Simulation summary

Sr2CaBN3 [P4/mmm], (110)-oriented surface, 13.0-Å-thick slab; HSE06; valence band maximum below the vacuum level 2.92 eV
BaInTaO5 [C2/c], (110)-oriented surface, 11.0-Å-thick slab; HSE06; valence band maximum below the vacuum level 6.24 eV